formula & space group & case & method & result \\
\hline
B$_2$Ta & P6/mmm, hexagonal & additional atom of tin, on a B site, having kicked out the B atom & r²SCAN & local magnetic moment on Sn 0 Bohr magnetons; relaxation volume ΔV$_{rel}$ 32.8 Å³; shortest Sn-B interatomic distance 2.11 Å; shortest Sn-Ta interatomic distance 2.66 Å \\
AlNTi$_2$ & P6$_3$/mmc, hexagonal & vacancy-mediated migration of Sn, substitutional on the Al site, paired with V_Al & r²SCAN & local magnetic moment on Sn in the transition state 0 Bohr magnetons; defect relaxation volume in the saddle-point configuration 5.9 Å³; shortest Sn–Ti separation in the transition-state geometry 2.80 Å; shortest Sn–Al separation in the transition-state geometry 3.00 Å \\